Ru2CrSr6O12 in C2/m; r²SCAN+U; ΔEf: -2.59 eV atom⁻¹
PtRhTiSc in F-43m; r²SCAN; unscreened free-carrier plasma energy ħω_p: 5.69 eV; lowest plasmon energy: 12.18 eV; plasmonic quality factor −ε1/ε2 at 633 nm: 0.47; absorptance averaged over the solar spectrum in the opaque limit: 39 %; visible light transmittance of a 10 nm film: 52 %; ⟨ε2^inter⟩ (800–2500 nm): 28
ReHfSi in P-62m; r²SCAN; abs. cross section per particle volume (small sphere in water, 400–700 nm): 6.7 μm²/μm³; abs. cross section per particle volume (small sphere in water, 700–1350 nm): 2.5 μm²/μm³
AlRh5Hf2 in Pbam; r²SCAN; mean atomic volume: 15.1 Å³ per atom
C17H16O3 in P-1; r²SCAN+rVV10; avg. Bader vol. (C): 10.2 Å^3; avg. Bader vol. (H): 6.3 Å^3; avg. Bader vol. (O): 15.0 Å^3
PdRh3La2Ge4 in P-4m2; r²SCAN; plasma frequency: 3.84 eV; rms Fermi velocity ⟨v_F²⟩^(1/2): 4.00 ×10⁵ m/s; resistivity–mean free path product (ρλ): 14.1 ×10⁻¹⁶ Ω m²; lowest plasma frequency ωp: 2.39 eV; maximum plasma energy ħω_p: 4.39 eV; ρλ product along the best axis: 10.8 ×10⁻¹⁶ Ω m²
AcNO5H2 in P21; HSE06; theoretical minimum direct band gap: 5.20 eV; theoretical band gap including spin-orbit coupling: 5.04 eV; theoretical minimum direct band gap with spin-orbit coupling: 5.11 eV
BeBaS2 in Ama2; r²SCAN; E_hull: 80 meV atom⁻¹; crystal binding energy relative to isolated atoms: 4.68 eV atom⁻¹; density ρ: 3.57 g/cc
Hf5Rh6In in Immm; r²SCAN; optical reflectivity R at 450 nm: 37 %; optical reflectivity R at 550 nm: 40 %; optical reflectivity R at 633 nm: 46 %; optical reflectivity R at 650 nm: 47 %
Nd2(C3H2O6)3·6H2O in R32; r²SCAN+rVV10; number of electrons in occupied 2p states per O atom: 4.7; centroid of the occupied O 2p PDOS (E_VBM = 0): -3.53 eV
Ca5Ag4Zn in P4/mmm; r²SCAN; mean atomic volume: 24.9 Å³ per atom
InKCs2Sb2 in Ibam, 121Sb Mössbauer parameters; r²SCAN+rVV10; Sb Mössbauer isomer shift with respect to InSb: 0.44 mm/s; nuclear quadrupole coupling constant of antimony: 11.42 mm/s; antimony electric field gradient (Vzz): -26.1 ×10²¹ V/m²; EFG asymmetry parameter η at the Sb site: 0.16
La3Cu4Ga4 in Immm; r²SCAN; ΔEf: -0.47 eV atom⁻¹
ordered Sr0.5Ca0.5In2O4 in R3m; r²SCAN; theoretical minimum direct band gap: 1.37 eV
IrNpSrO6 in P-31c; r²SCAN; E_hull: 106 meV atom⁻¹; crystal binding energy relative to isolated atoms: 5.76 eV atom⁻¹; density ρ: 7.54 g/cc; formation energy with SOC: -2.432 eV atom⁻¹
Ca2CuSn3 in Pmm2; r²SCAN; number of electrons in occupied 3d states per Cu atom: 9.8; DOS-weighted average of E − EF over occupied Cu 3d states: -3.29 eV; number of electrons in occupied 5s states per Sn atom: 1.5; DOS-weighted average of E − EF over occupied Sn 5s states: -7.81 eV; number of electrons in occupied 5p states per Sn atom: 3.4; DOS-weighted average of E − EF over occupied Sn 5p states: -2.64 eV
AlAuBr3Cl in P1; r²SCAN+rVV10; electron mass 2° off the [1−10] direction: 0.22 m₀; me* at 7° from the ab-plane normal: 0.72 m₀; electron mass 9° off the [110] direction: 0.95 m₀
Co2HfSiC in Cmcm; r²SCAN; DOS-weighted average of E − EF over occupied C 2p states: -4.82 eV
Sn6PtNi2 in P-31m; r²SCAN; CIELAB lightness: 84; CIELAB a* (+ red, − green): -1; CIE b*: -1; colour coordinate C* (CIELAB): 1
Bi3YbSr2Na3 in Amm2; r²SCAN+rVV10; strontium electric field gradient (Vzz): 4.23 ×10²¹ V/m²; EFG asymmetry parameter η at the Sr site: 0.19; size of the Sr NMR quadrupolar coupling CQ: 31.2 MHz; frequency of the uppermost Sr NQR line: 5.19 MHz
Tl3Co2Cl8 in C2/m; r²SCAN+U+rVV10; Tl 6s PDOS at EF (states/eV/Tl atom): 0.17; Tl 6p PDOS at EF (states/eV/Tl atom): 0.032; Co 3d PDOS at EF (states/eV/Co atom): 0.98; Cl 3p PDOS at EF (states/eV/Cl atom): 0.28
Nb8TaTi2 in C2/m; r²SCAN; incompressibility: 161 GPa
PdHoLaTe3 in P21/m; r²SCAN+rVV10; CIELAB lightness: 70; CIELAB a* (+ red, − green): -1; CIE b*: 1; colour coordinate C* (CIELAB): 2
SrRuO3 in Cm; r²SCAN; average Bader charge of Sr: 1.66 e; average Bader charge of Ru: 1.72 e; average Bader charge of O: -1.13 e
VCrMg14O16 in Pmmm; r²SCAN+U; size of the V NMR quadrupolar coupling CQ: 3.28 MHz; frequency of the uppermost V NQR line: 0.665 MHz
Sn3ScLa12 in P4/mmm; r²SCAN; number of electrons in occupied 5s states per Sn atom: 1.4; DOS-weighted average of E − EF over occupied Sn 5s states: -7.08 eV; number of electrons in occupied 5p states per Sn atom: 2.9; DOS-weighted average of E − EF over occupied Sn 5p states: -1.86 eV
Ba2Co2As2N in P-1; r²SCAN; worst-axis resistivity scaling figure of merit ρ0 × λ: 87.8 ×10⁻¹⁶ Ω m²
AlZn2Y2 in Immm; r²SCAN; mean atomic volume: 21.4 Å³ per atom
Bi3Rh2 in R-3c; r²SCAN; density of states at the Fermi level with spin-orbit coupling: 0.61 per eV per atom
PtMo2Ti3 in Cmmm; r²SCAN; Ti 3d PDOS at EF (states/eV/Ti atom): 0.63; Mo 4d PDOS at EF (states/eV/Mo atom): 0.79; Pt 5d PDOS at EF (states/eV/Pt atom): 0.23
Zn8HfSc3 in P3m1; r²SCAN; magnitude of ms(Hf) with SOC: 0.57 μB; total spin moment (SOC included): 2.20 μB per formula unit
Zr4BN in Imma; r²SCAN; plasma frequency: 2.59 eV; rms Fermi velocity ⟨v_F²⟩^(1/2): 3.68 ×10⁵ m/s; resistivity–mean free path product (ρλ): 28.5 ×10⁻¹⁶ Ω m²; lowest plasma frequency ωp: 2.40 eV; maximum plasma energy ħω_p: 2.83 eV; ρλ product along the best axis: 25.9 ×10⁻¹⁶ Ω m²